DFT results

Crystal & Case & Functional & Remark & Electronic contribution to the reaction energy [eV] & Δ_rG at 200 °C, p_i = 1 bar for every gas [eV] & Δ_rG at 300 °C, p_i = 1 bar for every gas [eV] & Δ_rG at 400 °C, p_i = 1 bar for every gas [eV] \\
\hline
reaction Ti(N(CH3)2)4(g) + 4 SiH3Cl(g) → TiSi2(s) + 4 CH3NCH2(g) + 2 SiCl2(g) + 8 H2(g) & - & rev-vdW-DF2 & this method missed its lab check, putting depositions too far uphill & 7.17 & 0.68 & -0.47 & -1.64 \\
MoSi2(s) formation via MoF5(g) + 13/8 Si2H6(g) → MoSi2(s) + 5/4 SiF4(g) + 39/8 H2(g) & - & optB88-vdW//rev-vdW-DF2 & this method missed its lab check, putting depositions too far uphill & -7.25 & -8.69 & -8.96 & -9.24 \\
reaction Ti(N(CH3)2)3Cp(g) + 8 Al(CH3)2Cl(g) + 9/2 H2(g) → Al3Ti(s) + AlCp(g) + 4 Al(CH3)Cl2(g) + 3 CH3NCH2(g) + 12 CH4(g) & - & r2SCAN+rVV10//rev-vdW-DF2 & this method missed its lab check, putting depositions too far uphill & -2.20 & -4.80 & -5.42 & -6.01 \\
reaction Ru(tmm)(CO)3(g) + 2 O3(g) → Ru(s) + 2 CO2(g) + 5 CO(g) + 3 H2(g) & tmm: trimethylenemethane & r2SCAN+rVV10//rev-vdW-DF2 & this method missed its lab check, putting depositions too far uphill & -10.05 & -15.38 & -16.34 & -17.30 \\